Simulation summary

At the HSE06 level, Mo substituting for Hf (next to 6 N) in Hf2Nb2CN3 in P4/mmm (1 in 8) (remark: doubtful) shows a substitution energy of 2.81 eV.
At the PET-OMat-S (machine-learned potential) level, Cl_I (site 1 of 2) in CsCrI₃ in Pbcn, #60 (1 in 24) (remark: doubtful: a reported test of magnetic order or of stability may not show what is said of it) shows a substitution energy of -1.05 eV.
At the HSE06 level, F substituting for N (next to 3 Hf and 3 Zr) in Hf3Zr5N8 in R-3m (1 in 16) shows a substitution energy of 0.91 eV.
At the MS-PBEl level, N_C (next to 1 Ti and 3 W) in WTiSiC₃ in P3m1, #156 (1 in 12) (remark: doubtful: it includes the strain energy of another functional's geometry) shows a substitution energy of -1.53 eV.
According to PBEsol, Zr_Hf (site 2 of 3) in Hf₆C₅ in R3̄m, #166 (1 in 18) has a substitution energy of 0.05 eV.
At the PBEsol level, S_O in Ba₂LaRhO₆ in Fm3̄m, #225 (1 in 18) shows a substitution energy of 2.61 eV.
At the MACE-MPA-0 (machine-learned potential) level, Cd_Hg in AgCuHgGeTe₄ in I4̄, #82 (1 in 5) shows a substitution energy of -0.54 eV.
At the SevenNet-l3i5 (machine-learned potential) level, Pt_Ag in Ag₃NO₃Se in R3c, #161 (1 in 12) shows a substitution energy of 0.95 eV.
According to BEEF-vdW, Sn_Pt in L12-ordered CoPt₃ (1 in 24) (remark: doubtful: it includes the strain energy of another functional's geometry) has a substitution energy of -0.61 eV.
At the r²SCAN+rVV10 level, Br_S (site 2 of 6) in KP₂BiS₆ in P2₁, #4 (1 in 24) (remark: doubtful: it includes the strain energy of another functional's geometry) shows a substitution energy of 0.83 eV.
According to rev-vdW-DF2, Cd_Au in BaAuSn₃ in I4mm, #107 (1 in 5) (remark: doubtful: it includes the strain energy of another functional's geometry) has a substitution energy of 0.72 eV.
According to OFR2, Ti_In (site 1 of 2) in YScInN₃ in C2, #5 (1 in 6) (remark: doubtful: it includes the strain energy of another functional's geometry) has a substitution energy of -3.06 eV.
According to PET-OMAD-S (machine-learned potential), Si_In (site 3 of 3) in In₃Ga₃P₂Sb₄ in Cm, #8 (1 in 9) has a substitution energy of 0.12 eV.
According to HSE06, I_Se (site 1 of 2) in Mo₂SeTe₃ in P1, #1 (1 in 4) (remark: doubtful: it includes the strain energy of another functional's geometry) has a substitution energy of 1.71 eV.
According to PBEsol, S_C (site 2 of 4) in Zr₆NbMoC₈ in C2/m, #12 (1 in 24) (remark: doubtful: the cell's symmetry or starting geometry may have kept it from a lower structure) has a substitution energy of -1.14 eV.
According to HSE06, Co_Ir in Ca₃Ir₄Si₄ in I4̄2m, #121 (1 in 12) has a substitution energy of 1.74 eV.